formula, theory, surface work function [eV], work of separation of the capping layer [J/m2]
"rhodium with successive overlayers of Co2, Re1 and Zn1", spin-polarised PBEsol, 4.81, 6.09